Calculated properties

amorphous Ga-Zn oxide (Ga:Zn = 1:1), Zn atom (bonded to 3 O; to 4 O without the defect; 2.75 Å from the defect) at an O vacancy (charge 0; the missing O was bonded to 2 Ga and 2 Zn; nearest metals Ga at 1.4 Å, Ga at 1.6 Å, Zn at 2.3 Å, Zn at 2.8 Å and Zn at 2.9 Å) by LAK on r2SCAN geometries (remark: such values missed their lab check; a learned potential made the glass) → quadrupole coupling C_Q of ⁶⁷Zn 48.4 MHz
CH3C(O)CHC(CH2)O adsorbed on Si-terminated NiSi2(111) by RPBE//rev-vdW-DF2 (remark: the same calculation in rev-vdW-DF2 missed its lab check) → formation energy (against CH4(g), H2O(g) and H2(g)) 6.21 eV